Relaxed structures from a DFT study of O on C's site at the 30° Shockley partial in C (Fd-3m)

They can include metastable forms and reference structures, such as a clean host or a free molecule. Learned potentials proposed many of the starting structures, and made any amorphous part.

The defect in the dipole's cell (C575O), relaxed in r2SCAN:
576
Lattice="13.4648 -12.3769 0.6472 12.7765 12.3769 -0.4994 0 0 10.0687" pbc="T T T"
C 7.854 5.924 -0.178
C 10.812 3.856 -0.057
C 16.624 4.378 -0.072
C 12.254 5.915 -0.054
C 16.612 5.91 -0.083
C 9.323 6.441 -0.11
C 18.058 6.425 -0.124
C 9.331 8.002 -0.094
C 9.403 1.785 -0.024
C 13.777 1.801 0.012
C 10.848 2.313 -0.017
C 15.214 2.319 -0.009
C 15.183 3.859 -0.042
C 12.266 4.372 -0.045
C 13.709 6.424 -0.049
C 13.717 7.965 -0.035
C 10.807 8.504 -0.04
C 15.169 8.471 -0.043
C 15.193 10.011 -0.007
C 10.841 10.055 0.007
C 12.326 10.555 0.031
C 8.117 -0.292 0.134
C 12.398 -0.261 0.085
C 9.508 0.238 0.076
C 13.831 0.257 0.066
C 8.142 -1.855 0.207
C 6.737 -3.945 0.314
C 6.735 -2.457 0.304
C 19.823 -2.299 0.34
C 5.281 -4.433 0.377
C 19.834 -3.849 0.369
C 3.852 -1.86 0.468
C 21.303 -1.804 0.504
C 21.254 -0.326 0.472
C 3.889 -0.282 0.56
C 2.51 0.252 0.623
C 2.634 1.817 0.742
C 25.894 -0.256 0.759
C 24.488 0.287 0.79
C 4.133 2.318 0.804
C 4.163 3.864 0.863
C 20.268 0.362 1.048
C 21.694 2.366 0.991
C 21.692 3.899 1.011
C 5.645 4.36 0.977
C 7.119 6.452 1.043
C 20.272 1.852 1.079
C 8.607 3.846 1.137
C 18.798 4.39 1.118
C 18.788 5.918 1.113
C 6.028 -0.437 1.202
C 7.184 1.746 1.154
C 8.639 2.297 1.186
C 17.387 2.33 1.206
C 13.003 3.856 1.224
C 17.358 3.868 1.175
C 10.069 4.371 1.177
C 14.45 4.37 1.215
C 10.058 5.922 1.165
C 14.438 5.909 1.205
C 11.522 6.433 1.197
C 15.886 6.42 1.186
C 11.531 7.981 1.214
C 15.889 7.953 1.195
C 12.997 8.486 1.233
C 14.578 -0.257 1.332
C 18.94 -0.232 1.319
C 11.658 0.253 1.333
C 16.011 0.263 1.305
C 11.594 1.797 1.266
C 15.955 1.806 1.25
C 13.037 2.314 1.258
C 13.032 10.029 1.275
C 14.493 10.54 1.278
C 11.768 -10.526 1.379
C 13.219 -10.019 1.385
C 13.247 -8.478 1.43
C 14.707 -7.971 1.446
C 13.234 -3.858 1.441
C 13.199 -2.318 1.407
C 10.287 -1.816 1.418
C 14.641 -1.8 1.398
C 10.227 -0.271 1.361
C 7.348 0.203 1.351
C 10.357 -7.959 1.472
C 10.356 -6.427 1.481
C 14.714 -6.428 1.465
C 11.803 -5.912 1.461
C 16.176 -5.919 1.496
C 11.788 -4.375 1.452
C 16.165 -4.372 1.485
C 8.887 -3.885 1.497
C 17.626 -3.853 1.523
C 8.861 -2.346 1.465
C 17.595 -2.305 1.475
C 19.056 -1.766 1.507
C 19.116 -6.45 1.618
C 7.459 -5.944 1.563
C 7.452 -4.421 1.558
C 6.01 -1.911 1.551
C 20.585 -4.354 1.683
C 4.558 -3.919 1.658
C 4.574 -2.395 1.672
C 22.061 -3.828 1.793
C 22.072 -2.231 1.842
C 4.741 0.213 1.794
C 23.577 -1.755 1.915
C 1.791 -0.268 1.863
C 0.378 0.266 1.899
C 23.786 -0.17 2.044
O 22.552 0.483 2.111
C 4.868 1.766 2.059
C 22.446 1.897 2.213
C 6.387 2.249 2.303
C 6.386 3.826 2.285
C 20.965 4.404 2.296
C 7.854 5.925 2.337
C 19.533 2.362 2.376
C 19.522 3.888 2.358
C 7.858 4.359 2.355
C 16.627 4.376 2.442
C 16.614 5.909 2.431
C 9.322 6.444 2.401
C 18.06 6.425 2.39
C 9.33 8.007 2.417
C 18.15 0.279 2.533
C 9.394 1.783 2.495
C 13.78 1.8 2.528
C 18.112 1.824 2.463
C 10.845 2.31 2.5
C 15.217 2.318 2.505
C 10.811 3.855 2.458
C 15.185 3.858 2.473
C 12.266 4.371 2.471
C 12.254 5.915 2.461
C 13.71 6.425 2.466
C 13.719 7.966 2.48
C 10.805 8.508 2.467
C 15.174 8.474 2.472
C 15.206 10.016 2.507
C 10.836 10.06 2.518
C 12.322 10.557 2.548
C 13.922 -10.544 2.631
C 12.405 -0.26 2.6
C 16.74 -0.248 2.579
C 9.469 0.24 2.606
C 13.838 0.257 2.58
C 11.082 -9.977 2.68
C 15.393 -10.033 2.655
C 11.086 -8.457 2.713
C 15.428 -8.49 2.706
C 12.531 -7.955 2.701
C 12.533 -6.421 2.716
C 13.985 -5.911 2.719
C 9.617 -4.39 2.743
C 13.97 -4.371 2.71
C 11.056 -3.866 2.711
C 15.422 -3.857 2.721
C 11.025 -2.325 2.678
C 15.386 -2.315 2.681
C 8.12 -1.836 2.728
C 12.46 -1.805 2.654
C 16.83 -1.792 2.685
C 8.025 -0.301 2.661
C 16.901 -7.987 2.755
C 8.185 -6.449 2.797
C 16.91 -6.436 2.774
C 9.629 -5.923 2.754
C 18.38 -5.924 2.84
C 18.374 -4.363 2.824
C 6.718 -3.903 2.834
C 6.702 -2.356 2.824
C 5.279 -4.424 2.893
C 19.845 -3.83 2.894
C 19.83 -2.265 2.877
C 3.887 -1.86 2.982
C 21.334 -1.739 3.14
C 3.994 -0.302 3.065
C 2.557 0.247 3.123
C 25.887 -0.254 3.292
C 24.481 0.288 3.331
C 2.646 1.812 3.254
C 4.138 2.31 3.317
C 4.167 3.862 3.378
C 21.682 2.377 3.52
C 21.688 3.905 3.529
C 5.646 4.359 3.492
C 21.315 -0.283 3.603
C 20.245 1.881 3.639
C 18.793 4.396 3.638
C 18.786 5.921 3.628
C 7.119 6.45 3.56
C 20.19 0.407 3.656
C 7.162 1.738 3.681
C 8.632 2.291 3.705
C 17.38 2.333 3.727
C 8.603 3.843 3.654
C 13.003 3.856 3.739
C 17.355 3.87 3.693
C 10.068 4.369 3.692
C 14.45 4.37 3.73
C 10.059 5.921 3.679
C 14.437 5.908 3.72
C 11.523 6.432 3.711
C 15.885 6.419 3.702
C 11.533 7.98 3.727
C 15.887 7.951 3.712
C 12.999 8.484 3.747
C 18.887 -0.216 3.806
C 11.662 0.253 3.842
C 16.004 0.264 3.829
C 11.595 1.797 3.78
C 15.95 1.807 3.77
C 13.037 2.315 3.773
C 13.035 10.026 3.788
C 14.497 10.539 3.791
C 11.767 -10.524 3.915
C 13.218 -10.017 3.911
C 13.198 -2.317 3.925
C 10.289 -1.816 3.929
C 14.639 -1.8 3.917
C 10.234 -0.27 3.867
C 14.575 -0.257 3.855
C 7.272 0.201 3.936
C 13.247 -8.477 3.951
C 10.356 -7.956 3.993
C 14.707 -7.97 3.966
C 10.355 -6.426 4.001
C 14.714 -6.427 3.983
C 11.803 -5.911 3.98
C 16.176 -5.918 4.014
C 11.788 -4.374 3.97
C 16.165 -4.371 4.003
C 8.887 -3.885 4.008
C 13.233 -3.858 3.959
C 17.625 -3.85 4.042
C 8.863 -2.346 3.976
C 17.589 -2.302 3.995
C 19.04 -1.752 4.024
C 19.117 -6.451 4.134
C 7.458 -5.943 4.07
C 7.452 -4.422 4.063
C 20.589 -4.359 4.202
C 4.554 -3.922 4.179
C 4.563 -2.402 4.208
C 5.984 -1.908 4.16
C 22.071 -3.859 4.315
C 22.1 -2.313 4.381
C 23.596 -1.803 4.436
C 1.802 -0.27 4.37
C 4.662 0.219 4.377
C 0.387 0.262 4.407
C 5.972 -0.435 4.524
C 23.696 -0.242 4.558
C 22.267 0.307 4.647
C 4.847 1.775 4.588
C 22.368 1.857 4.734
C 6.38 2.259 4.823
C 6.383 3.828 4.803
C 20.961 4.415 4.816
C 19.521 2.387 4.911
C 19.513 3.908 4.886
C 7.858 4.357 4.872
C 7.855 5.921 4.854
C 16.611 5.911 4.948
C 9.327 6.434 4.919
C 18.056 6.427 4.906
C 9.338 7.985 4.936
C 9.403 1.784 5.009
C 13.775 1.801 5.045
C 18.107 1.834 4.988
C 10.848 2.312 5.015
C 15.212 2.32 5.023
C 10.813 3.856 4.975
C 15.181 3.859 4.99
C 12.266 4.371 4.987
C 16.622 4.379 4.959
C 12.254 5.914 4.977
C 13.71 6.424 4.983
C 13.717 7.964 4.997
C 10.814 8.493 4.987
C 15.169 8.471 4.989
C 10.854 10.036 5.036
C 15.193 10.01 5.026
C 13.927 -10.546 5.147
C 12.398 -0.26 5.118
C 16.744 -0.245 5.108
C 9.509 0.238 5.11
C 13.83 0.257 5.099
C 18.166 0.289 5.064
C 12.33 10.549 5.063
C 11.046 -10.013 5.2
C 15.396 -10.035 5.171
C 11.071 -8.474 5.232
C 15.43 -8.491 5.222
C 12.524 -7.964 5.22
C 12.529 -6.425 5.234
C 13.983 -5.913 5.237
C 13.969 -4.372 5.227
C 11.054 -3.864 5.228
C 15.422 -3.857 5.239
C 11.022 -2.324 5.195
C 15.384 -2.314 5.2
C 8.142 -1.855 5.24
C 12.457 -1.804 5.172
C 16.83 -1.79 5.207
C 8.117 -0.292 5.167
C 16.902 -7.989 5.271
C 8.183 -6.438 5.315
C 16.912 -6.437 5.29
C 9.627 -5.918 5.272
C 9.615 -4.386 5.261
C 18.376 -4.361 5.34
C 6.737 -3.945 5.346
C 6.735 -2.457 5.337
C 18.381 -5.925 5.356
C 5.281 -4.433 5.407
C 19.849 -3.828 5.41
C 19.844 -2.252 5.394
C 3.852 -1.861 5.502
C 21.378 -1.77 5.642
C 3.889 -0.282 5.595
C 2.509 0.251 5.658
C 25.884 -0.261 5.794
C 24.467 0.27 5.828
C 2.634 1.816 5.777
C 4.133 2.317 5.839
C 21.531 -0.21 5.926
C 4.163 3.863 5.898
C 21.672 2.393 6.037
C 21.685 3.914 6.049
C 5.645 4.359 6.01
C 18.78 5.934 6.147
C 7.12 6.445 6.075
C 6.028 -0.438 6.236
C 7.184 1.745 6.188
C 20.229 1.915 6.161
C 8.639 2.296 6.22
C 17.37 2.342 6.245
C 8.608 3.844 6.171
C 17.349 3.88 6.211
C 10.07 4.367 6.21
C 14.449 4.371 6.249
C 18.785 4.421 6.154
C 10.061 5.915 6.198
C 14.437 5.909 6.239
C 11.525 6.428 6.23
C 15.885 6.421 6.22
C 11.536 7.972 6.248
C 15.889 7.954 6.228
C 18.887 -0.21 6.35
C 15.995 0.266 6.346
C 11.593 1.797 6.3
C 15.944 1.811 6.288
C 13.036 2.315 6.292
C 13.002 3.857 6.258
C 13 8.482 6.266
C 13.035 10.024 6.309
C 14.494 10.537 6.312
C 11.759 -10.539 6.423
C 13.214 -10.025 6.423
C 13.197 -2.317 6.443
C 14.637 -1.8 6.434
C 10.227 -0.271 6.395
C 14.57 -0.256 6.371
C 7.348 0.202 6.385
C 11.658 0.253 6.367
C 13.244 -8.482 6.466
C 10.354 -7.956 6.509
C 14.706 -7.973 6.482
C 10.355 -6.425 6.518
C 14.714 -6.429 6.5
C 11.802 -5.911 6.496
C 16.176 -5.919 6.53
C 11.788 -4.374 6.487
C 16.165 -4.371 6.52
C 8.886 -3.882 6.532
C 13.232 -3.859 6.476
C 8.861 -2.345 6.499
C 17.592 -2.302 6.511
C 10.287 -1.815 6.452
C 19.05 -1.752 6.543
C 20.217 0.436 6.496
C 7.457 -5.936 6.598
C 7.451 -4.418 6.592
C 17.627 -3.85 6.558
C 6.01 -1.911 6.584
C 19.117 -6.452 6.652
C 20.592 -4.366 6.715
C 4.557 -3.918 6.691
C 4.573 -2.395 6.706
C 22.077 -3.872 6.826
C 4.741 0.212 6.828
C 22.11 -2.328 6.883
C 23.615 -1.819 6.949
C 1.788 -0.271 6.897
C 0.37 0.26 6.933
C 23.749 -0.255 7.068
C 22.371 0.275 7.127
C 4.868 1.765 7.093
C 22.397 1.855 7.234
C 6.387 2.247 7.337
C 6.386 3.823 7.319
C 20.961 4.424 7.332
C 19.507 2.452 7.404
C 19.503 3.939 7.395
C 7.859 4.355 7.389
C 7.855 5.917 7.371
C 9.327 6.43 7.437
C 18.056 6.434 7.427
C 9.394 1.783 7.53
C 18.097 1.848 7.499
C 10.845 2.31 7.535
C 15.212 2.321 7.543
C 10.811 3.855 7.494
C 15.181 3.861 7.509
C 12.266 4.371 7.507
C 16.622 4.382 7.479
C 12.255 5.914 7.497
C 16.611 5.914 7.468
C 13.711 6.424 7.502
C 9.338 7.978 7.452
C 13.719 7.965 7.516
C 10.813 8.489 7.507
C 15.174 8.473 7.507
C 15.206 10.015 7.542
C 12.403 -0.259 7.636
C 16.725 -0.244 7.625
C 9.469 0.241 7.641
C 13.833 0.258 7.617
C 18.121 0.284 7.569
C 13.777 1.802 7.564
C 10.851 10.032 7.557
C 12.326 10.547 7.585
C 13.92 -10.549 7.666
C 11.055 -10.013 7.708
C 15.391 -10.035 7.69
C 11.075 -8.474 7.745
C 15.427 -8.492 7.74
C 12.525 -7.964 7.735
C 12.529 -6.425 7.75
C 13.969 -4.372 7.744
C 11.056 -3.864 7.745
C 11.025 -2.324 7.713
C 15.384 -2.316 7.716
C 12.459 -1.804 7.689
C 16.828 -1.79 7.722
C 8.025 -0.301 7.696
C 16.901 -7.989 7.789
C 8.185 -6.437 7.833
C 16.911 -6.437 7.807
C 9.629 -5.917 7.789
C 13.983 -5.914 7.753
C 9.617 -4.387 7.778
C 15.421 -3.858 7.755
C 8.119 -1.836 7.763
C 18.381 -5.926 7.872
C 5.277 -4.42 7.929
C 18.377 -4.364 7.855
C 6.717 -3.9 7.869
C 19.852 -3.837 7.921
C 6.702 -2.355 7.859
C 19.853 -2.269 7.899
C 3.887 -1.86 8.017
C 21.396 -1.789 8.119
C 3.993 -0.303 8.098
C 2.556 0.246 8.156
C 20.276 0.426 8.192
C 25.875 -0.262 8.323
C 21.601 -0.228 8.311
C 2.645 1.811 8.287
C 24.458 0.266 8.357
C 4.138 2.309 8.35
C 4.166 3.86 8.411
C 21.685 2.39 8.53
C 5.645 4.356 8.526
C 20.262 1.899 8.574
C 21.692 3.912 8.559
C 7.118 6.443 8.592
C 7.162 1.738 8.716
C 8.632 2.291 8.74
C 8.603 3.843 8.69
C 17.353 3.877 8.731
C 10.068 4.368 8.73
C 18.789 4.413 8.675
C 10.059 5.919 8.718
C 18.783 5.931 8.668
C 15.884 6.42 8.739
C 15.887 7.952 8.749
C 18.966 -0.211 8.792
C 11.595 1.798 8.816
C 15.949 1.81 8.808
C 13.037 2.315 8.81
C 17.378 2.339 8.763
C 13.003 3.857 8.776
C 14.449 4.371 8.767
C 14.437 5.909 8.757
C 11.523 6.431 8.751
C 11.534 7.977 8.768
C 12.999 8.483 8.785
C 13.035 10.025 8.825
C 14.496 10.538 8.826
C 11.755 -10.542 8.939
C 13.212 -10.025 8.94
C 10.234 -0.269 8.903
C 14.573 -0.256 8.892
C 11.661 0.253 8.877
C 16.001 0.265 8.867
C 13.243 -8.483 8.982
C 10.356 -7.957 9.023
C 14.705 -7.973 8.999
C 10.357 -6.426 9.034
C 14.713 -6.429 9.017
C 11.802 -5.911 9.013
C 16.176 -5.919 9.047
C 11.788 -4.374 9.004
C 16.166 -4.371 9.035
C 8.887 -3.883 9.043
C 13.233 -3.859 8.993
C 8.863 -2.345 9.011
C 13.198 -2.317 8.96
C 17.599 -2.298 9.021
C 10.289 -1.815 8.964
C 14.639 -1.8 8.952
C 19.066 -1.756 9.044
C 7.272 0.201 8.97
C 7.458 -5.939 9.107
C 7.452 -4.419 9.1
C 17.629 -3.85 9.072
C 19.116 -6.455 9.168
C 20.586 -4.373 9.231
C 4.553 -3.922 9.216
C 4.563 -2.402 9.244
C 5.984 -1.908 9.196
C 22.071 -3.875 9.337
C 22.09 -2.343 9.38
C 1.801 -0.271 9.402
C 4.661 0.219 9.412
C 0.385 0.261 9.437
C 23.596 -1.817 9.47
C 5.972 -0.435 9.559
C 23.7 -0.257 9.601
C 22.274 0.273 9.627
C 4.846 1.775 9.622
C 22.37 1.837 9.751
C 6.383 3.828 9.838
C 20.968 4.409 9.846
C 6.38 2.26 9.858
C 19.546 2.359 9.906
C 19.526 3.892 9.903
C 7.857 4.359 9.907
C 18.126 1.827 10.01
C 16.767 -0.247 10.127
C 18.207 0.29 10.07
C 13.926 -10.547 10.177
C 11.046 -10.021 10.222
C 15.395 -10.036 10.203
C 11.022 -2.324 10.23
C 15.39 -2.314 10.232
C 12.457 -1.804 10.207
C 16.841 -1.789 10.235
C 11.07 -8.478 10.26
C 15.429 -8.492 10.255
C 12.523 -7.966 10.251
C 16.901 -7.991 10.305
C 8.185 -6.441 10.35
C 12.529 -6.426 10.266
C 16.91 -6.44 10.323
C 9.628 -5.919 10.306
C 13.983 -5.914 10.27
C 9.615 -4.387 10.295
C 13.97 -4.372 10.261
C 11.055 -3.864 10.263
C 15.424 -3.857 10.272
C 18.377 -5.93 10.389
C 18.37 -4.373 10.372
